| Formula | System | Functional | Remark | Result |
|---|---|---|---|---|
| B at the Σ5 (310)[001] symmetric tilt grain boundary in bcc Mo | one solute atom per 0.78 nm² | GGA-PBEsol | the same calculation in r2SCAN missed its lab check | impurity segregation energy at the preferred site with respect to an interstitial position in bulk Mo (negative = exothermic) -3.42 eV |
| O at the coincidence interface of Mo(110) with O-terminated α-quartz SiO2(0001) | solute coverage 1 atom per 1.19 nm², 17:6 coincidence cell, 4.7° rotation, SiO2 strained -0.9% and -4.3% | RPBE | not checked against measurements; an idealized interface, with no sites tried inside the SiO2; the partner has distorted | impurity segregation energy at the preferred site with respect to an interstitial position in bulk Mo (negative = exothermic) -3.23 eV |
| H at the coincidence interface of Mo(110) with N-terminated wurtzite AlN(000-1) | one solute atom per 0.84 nm², matched at 6:5 surface cells, rotated by 19.5°, AlN strained by 1.4% and -0.6% | RPBE | not checked against measurements; an idealized interface, with no sites tried inside the AlN | impurity segregation energy at the preferred site with respect to an interstitial position in bulk Mo (negative = exothermic) -0.52 eV |
| N at the coincidence interface of Mo(110) with bcc Ta(110) | most stable interstitial site, one solute atom per 0.63 nm², matched at 9:8 surface cells, rotated by 19.5°, Ta strained by 1.1% and 1.1% | r²SCAN | not checked against measurements; an idealized interface, with no sites tried inside the Ta; an atom of the conductor has entered the other material | segregation energy with respect to the interstitial solute in bulk Mo (negative if bound) -2.20 eV |
| O at the Mo/TiN coincidence phase boundary, (110) plane of Mo against the N-terminated (111) plane of TiN | solute coverage 1 atom per 0.98 nm², 14:13 coincidence cell, 0.8° rotation, TiN strained 0.2% and -2.7% | RPBE | not checked against measurements; an idealized interface, with no sites tried inside the TiN | impurity segregation energy at the preferred site with respect to an interstitial position in bulk Mo (negative = exothermic) -1.85 eV |
| N segregated to the coincidence interface between Mo(110) and Ti(0001) | 1 solute per 1.05 nm², 15:14 surface unit cell match, twist angle 0.4°, Ti strain 1.4% and -0.6% | GGA-PBEsol | not checked against measurements; an idealized interface, with no sites tried inside the Ti; the partner has distorted | impurity segregation energy at the preferred site with respect to an interstitial position in bulk Mo (negative = exothermic) -3.74 eV |
| B at the coincidence interface of Mo(110) with Ru(0001) | most stable interstitial site, one solute atom per 1.05 nm², matched at 15:16 surface cells, rotated by 24.7°, Ru strained by 3% and 0.9% | r²SCAN | not checked against measurements; an idealized interface, with no sites tried inside the Ru | segregation energy with respect to the interstitial solute in bulk Mo (negative if bound) -1.99 eV |
| B segregant at the Ta-terminated Mo(110)/WC-type TaN(0001) coincidence interface | solute coverage 1 atom per 1.05 nm², 15:14 coincidence cell, 0.4° rotation, TaN strained 1.4% and -0.7% | RPBE | not checked against measurements; an idealized interface, with no sites tried inside the TaN | impurity segregation energy at the preferred site with respect to an interstitial position in bulk Mo (negative = exothermic) -1.79 eV |